Calculated properties

[BEEF-vdW] USb2 (No. 129): density of states within about 0.4 eV of the Fermi level = 1.949 states/eV per atom, largest spin moment on one atom = 2.018 μB [expt.: ordered moment 1.9 μB (ZrSiS type, for U)]